When the band of the O-H stretch of hydrogen-bonded OH bonded to Si (one mode per cell) at the reacting site after the step B-O-H* + Hf(NMe2)4 → B-O-Hf(NMe2)3* + HNMe2 (earlier: BCl3 binds at O-H and loses Cl as HCl, then H2O replaces the grafted group's Cl with OH, releasing HCl (twice)) on α-cristobalite SiO$_2$(101) with a single-silanol density of 4.9 nm⁻² (simulation cell of 1.6 nm²) is calculated with r2SCAN+rVV10 (remark: such values missed their lab check in r2SCAN+rVV10; the product may have lower forms), the harmonic wavenumber is 3378 cm-1 and the harmonic wavenumber with D in place of H is 2465 cm-1.